Computed values

r2SCAN+rVV10 run on NbNi6Ga (P-6m2, No. 187) (remark: doubtful: it includes the strain energy of another functional's geometry) finished: formation energy per atom = -0.24 eV atom⁻¹
BEEF-vdW run on Pb3Hg2SSe4 (R3m, No. 160) finished: formation energy per atom = -0.28 eV atom⁻¹
LDA run on Hg4ZnSe2Te3 (R3m, No. 160) finished: formation energy per atom = -0.19 eV atom⁻¹
GGA-PBEsol run on TiNiGe (P-62m, No. 189) finished: formation energy per atom = -0.72 eV atom⁻¹
r2SCAN+rVV10 run on WOF3 (Cmcm, No. 63) finished: formation energy per atom = -2.67 eV atom⁻¹
SCAN run on HfNbN2 (Pmma, No. 51) finished: formation energy per atom = -1.55 eV atom⁻¹
LDA run on HgGa4P4Te (R3m) (remark: doubtful: it includes the strain energy of another functional's geometry) finished: formation energy per atom = -0.27 eV atom⁻¹
OFR2 run on InGa2Ge (P4/mmm, No. 123) finished: formation energy per atom = 0.20 eV atom⁻¹
HSE run on CdZn4Se5 (R3m, No. 160) finished: formation energy per atom = -0.84 eV atom⁻¹
vdW-DF3-opt2 run on Pb3SSe2 (P-3m1, No. 164) finished: formation energy per atom = -0.60 eV atom⁻¹
MACE-MPA-0 (machine-learned potential) run on Zr4Si3GeTe2Se2 (Fmm2, No. 42) (remark: doubtful: it relaxed to a cell whose proportions differ from the given one's by over 8%) finished: formation energy per atom = -0.94 eV atom⁻¹
SevenNet-0 (machine-learned potential) run on Ta2Ag3Pd (Pm, No. 6) finished: formation energy per atom = 0.16 eV atom⁻¹
SCAN+rVV10 run on BaCdS2O8 (R-3) finished: formation energy per atom = -2.12 eV atom⁻¹
WC run on MgSc3Mn2 (P4/mmm) (remark: doubtful: it includes the strain energy of another functional's geometry) finished: formation energy per atom = 0.03 eV atom⁻¹
SCAN run on SrCaPdGa (Amm2, No. 38) (remark: doubtful: it includes the strain energy of another functional's geometry) finished: formation energy per atom = -0.63 eV atom⁻¹
GGA-PBEsol run on AgInGa2 (Pmm2, No. 25) finished: formation energy per atom = 0.04 eV atom⁻¹
r²SCAN run on NiPt5Cu4Ga2 (C2/m, No. 12) finished: formation energy per atom = -0.37 eV atom⁻¹
r²SCAN run on SrMg5Te6 (C2/m, No. 12) finished: formation energy per atom = -1.13 eV atom⁻¹
PET-OMat-S (machine-learned potential) run on Al6P2AsSb3 (P3m1, No. 156) finished: formation energy per atom = -0.29 eV atom⁻¹
rev-vdW-DF2 run on V3Au2 (I4/mmm, No. 139) (remark: doubtful: it includes the strain energy of another functional's geometry) finished: formation energy per atom = -0.11 eV atom⁻¹
MACE-MPA-0 (machine-learned potential) run on Ti3Cu4Si2 (P-62m, No. 189) finished: formation energy per atom = -0.40 eV atom⁻¹
r2SCAN+D3(BJ)-ATM run on Cs4TeSeS4 (Cm, No. 8) finished: formation energy per atom = -1.07 eV atom⁻¹
HSE run on ZrAuIn (F-43m, No. 216) (remark: doubtful: it includes the strain energy of another functional's geometry) finished: formation energy per atom = -0.57 eV atom⁻¹
BLYP run on W8Al3B (P422, No. 89) (remark: doubtful: it includes the strain energy of another functional's geometry) finished: formation energy per atom = 0.15 eV atom⁻¹
HSE run on Zn2ScAl3O8 (R-3m, No. 166) finished: formation energy per atom = -2.81 eV atom⁻¹
r2SCAN+D3(BJ) run on TaReS2Se2 (P3m1) finished: formation energy per atom = -0.71 eV atom⁻¹
r²SCAN run on Sr2HfZrP4 (P2/m) finished: formation energy per atom = -1.42 eV atom⁻¹
MACE-MPA-0 (machine-learned potential) run on Hg2Zn4SeTe5 (P3m1) finished: formation energy per atom = -0.40 eV atom⁻¹
r²SCAN run on B5N2P2As (Imm2, No. 44) finished: formation energy per atom = -0.24 eV atom⁻¹
HSE run on Na4RaP2 (R-3m, No. 166) finished: formation energy per atom = -0.55 eV atom⁻¹
PBEsol+D3 run on ZnIn3AsTe4 (P1, No. 1) finished: formation energy per atom = -0.28 eV atom⁻¹
MS1 run on RbAuC2 (P42/mmc, No. 131) finished: formation energy per atom = 0.15 eV atom⁻¹